Calculated properties

Q: What does PET-MAD-S 1.6 (machine-learned potential) give for a substitutional Ge impurity at the P site (site 2 of 2) in B2PSb (space group R3m) (1/18 substitution)?
A: The substitution energy is 1.29 eV.

Q: What does EV93 give for DyTi2In4 intermetallic (space group I4/mmm) (remark: doubtful: the cells may be in different spin or electronic states, so their differences needn't come from the stated change)?
A: The magnetic moment is 0.65 μB/atom.

Task: estimate the GGA-PBEsol result for a (010) slab of Ga2SeTe2 (space group Cc) (10.5 Å thick layer).
Answer: surface energy 0.44 J/m2

Q: What does MACE-MPA-0 (machine-learned potential) give for a (100) slab of RbCuO2 (rubidium copper oxide) (space group C2/c) (15.9 Å thick layer)?
A: The surface energy is 0.57 J/m2.

Task: estimate the r2SCAN meta-GGA result for a (100) slab of Au5Ag2Cu intermetallic (space group I4/mmm) (4.0 Å thick layer).
Answer: mean distance to the nearest neighbour 2.759 Å, distance between the film's outermost nuclei 2.254 Å and shortest distance between two atoms 2.659 Å

Q: What does PET-OMAD-S (machine-learned potential) give for Hf3Ti5C2N4 (space group P1)?
A: The volume is 11.8 Å³/atom.

Task: estimate the BEEF-vdW result for Hf2TiN2 (hafnium titanium nitride) (space group C2/m).
Answer: density of states within about 0.4 eV of the Fermi level 0.464 states/eV per atom

Task: estimate the r2SCAN meta-GGA result for a substitutional Al impurity at the Zn site in RhZnSn intermetallic (space group F-43m) (1/8 substitution).
Answer: density of states within about 0.4 eV of the Fermi level 0.440 states/eV per atom

Q: What does HSE06 hybrid DFT give for a (110) film of Ta5W4Ru (about 9 Å thick, with Cu for the outermost Ru)?
A: The density of states within about 0.2 eV of the Fermi level is 0.564 states/eV per atom.

Q: What does r2SCAN meta-GGA give for a substitutional As impurity at the Si site (5-fold site) in CaZn4Si3 (calcium zinc silicide) (space group P4/mmm) (x_As = 8.33%)?
A: The lattice constant a is 4.282 Å, the lattice constant c is 7.681 Å, the mean distance from the doped site to its 5 nearest neighbours is 2.581 Å and the change in volume per atom is 1.062 %.

Q: What does PET-OMat-S (machine-learned potential) give for a substitutional Cd impurity at the Li site in LiTbCu2P2 (lithium terbium copper phosphide) (space group C2/m) (1/4 substitution)?
A: The substitution energy is 2.08 eV.

Q: What does mBEEF give for a (100) film of ZrAgAl intermetallic (≈11 Å thick, Ag → Pd substitution at the outermost Ag sites)?
A: The density of states within about 0.2 eV of the Fermi level is 0.671 states/eV per atom.

Q: What does r2SCAN+D3(BJ) give for a sheet of Hf2TaSn2Se10 (space group C2/m) (2 layers)?
A: The mean distance to the nearest neighbour is 2.632 Å, the height between the outermost atoms is 9.552 Å and the mean spacing of the layers is 6.198 Å.

Task: estimate the GAM result for a (001) slab of VAlF5 (vanadium aluminum fluoride) (space group Immm) (11.3 Å thick layer).
Answer: largest spin moment on one atom 2.740 μB

Q: What does DFT-LDA give for Sn substituting for Ge (site 1 of 2) in GeS2 (space group Fdd2) (1 in 12) (remark: doubtful: it includes the strain energy of another functional's geometry)?
A: The substitution energy is 0.02 eV.

Task: estimate the PET-OMat-S (machine-learned potential) result for a substitutional Ag impurity at the Cu site in MgCu2GeTe4 (space group I-42m) (1/10 substitution).
Answer: substitution energy 0.03 eV

Q: What does HSE06 hybrid DFT give for NbNi2Al5 intermetallic (space group I4/mmm) (remark: doubtful: it includes the strain energy of another functional's geometry)?
A: The formation energy is -0.60 eV/atom.

Q: What does MACE-MPA-0 (machine-learned potential) give for a substitutional Al impurity at the Si site in Pd5Si (palladium silicide) (space group Cmcm) (1/6 substitution)?
A: The substitution energy is -0.31 eV.

Q: What does r2SCAN+SOC give for a neutral C interstitial in Nb3Zn (space group Pm-3n) (32-atom cell)?
A: The density of states within about 0.4 eV of the Fermi level is 0.986 states/eV per atom.

Task: estimate the WC result for a neutral vacancy on the Si sublattice in Ag3SiTe4 (space group Pmn21) (supercell size: 32 atoms, reference: pure elements) (remark: doubtful: it includes the strain energy of another functional's geometry).
Answer: formation energy 1.08 eV

Task: estimate the r2SCAN+SOC result for K substituting for Ba in BaPtBi (space group P-6m2) (1 in 8).
Answer: density of states within about 0.4 eV of the Fermi level 0.602 states/eV per atom

Task: estimate the v2-sregTM result for a (110) slab of YScInAl intermetallic (space group F-43m) (10.0 Å thick layer).
Answer: density of states within about 0.2 eV of the Fermi level 0.658 states/eV per atom

Task: estimate the MEAM (force field) result for the (111) surface of Co3Ni (space group Pm-3m) (6.0 Å film).
Answer: surface energy 1.79 J/m2

Task: estimate the BEEF-vdW result for As substituting for Bi in Ba2BiTaO6 (space group C2/m) (1 in 4) (remark: doubtful: it includes the strain energy of another functional's geometry).
Answer: substitution energy 0.01 eV

Task: estimate the SevenNet-0 (machine-learned potential) result for a (001) slab of HfVO4 (hafnium vanadium oxide) (space group P21/c) (14.6 Å thick layer).
Answer: surface energy 0.89 J/m2

Q: What does DSH give for CaBiSbO4 (space group Cm)?
A: The calculated band gap is 3.63 eV.

Task: estimate the r2SCAN+SOC result for a sheet of PdV2S2Se4 (space group C2/m) (2-layer stack).
Answer: density of states within about 0.2 eV of the Fermi level 0.239 states/eV per atom

Task: estimate the r2SCAN meta-GGA result for a (110) slab of TiTaMoCo intermetallic (space group F-43m) (4.3 Å thick layer).
Answer: mean distance to the nearest neighbour 2.469 Å, distance between the film's outermost nuclei 2.192 Å and shortest distance between two atoms 2.437 Å

Task: estimate the SevenNet-l3i5 (machine-learned potential) result for a neutral vacancy on the Ge sublattice in Sr3PtGa3Ge2 (strontium platinum gallium germanide) (space group P31m) (supercell size: 27 atoms, reference: pure elements).
Answer: formation energy 0.40 eV

Q: What does HSE06 hybrid DFT give for a (100) slab of LaPtAlSi2 (lanthanum platinum aluminum silicide) (space group I4mm) (13.0 Å thick layer)?
A: The work function is 3.93 eV.

Q: What does r2SCAN meta-GGA give for a (11-20) slab of PdPtGe (palladium platinum germanide) (space group P3m1) (8.1 Å thick layer) (remark: doubtful)?
A: The density of states within about 0.2 eV of the Fermi level is 0.480 states/eV per atom.

Q: What does r2SCAN meta-GGA give for a substitutional Ca impurity at the Au site (next to 10 Au and 2 Sn) in Au5Sn intermetallic (space group R32) (1/20 substitution)?
A: The density of states within about 0.4 eV of the Fermi level is 0.281 states/eV per atom.